First-principles data

Task: estimate the scalar-relativistic r²SCAN result for an isolated O⁰–Na⁰ atom pair (lowest-lying state found, rV(r)/(Z_1Z_2) in atomic units) (remark: not checked against measurements).
Answer: screening function (1.3 Å apart) 0.00418, screening function (1.4 Å apart) 0.00144, screening function (1.5 Å apart) -0.000528 and screening function (1.6 Å apart) -0.00190

Q: What does scalar-relativistic r²SCAN give for an isolated pair of neutral Mg and Bi atoms (lowest electronic state found, the interaction energy over the bare nuclei's repulsion) (remark: not checked against measurements; lacks spin-orbit coupling, which matters here)?
A: The screening function (1.6 Å apart) is 0.00148, the screening function (1.8 Å apart) is 0.000782, the screening function (2 Å apart) is 0.000362, the screening function (2.2 Å apart) is 0.000121, the screening function (2.4 Å apart) is -6.18e-07 and the screening function (2.6 Å apart) is -7.52e-05.

Task: estimate the scalar-relativistic r²SCAN result for an isolated Na⁰–Cl⁰ atom pair (lowest-lying state found, rV(r)/(Z_1Z_2) in atomic units) (remark: not checked against measurements).
Answer: screening function (0.125 Å apart) 0.445, screening function (0.15 Å apart) 0.393, screening function (0.2 Å apart) 0.307, screening function (0.25 Å apart) 0.241, screening function (0.3 Å apart) 0.193 and screening function (0.35 Å apart) 0.159

Q: What does scalar-relativistic r²SCAN give for an isolated Kr⁰–Ba⁰ atom pair (lowest-lying state found, rV(r)/(Z_1Z_2) in atomic units) (remark: not checked against measurements)?
A: The screening function (0.35 Å apart) is 0.0949, the screening function (0.4 Å apart) is 0.0744, the screening function (0.45 Å apart) is 0.0595, the screening function (0.5 Å apart) is 0.0488, the screening function (0.6 Å apart) is 0.0341 and the screening function (0.7 Å apart) is 0.0237.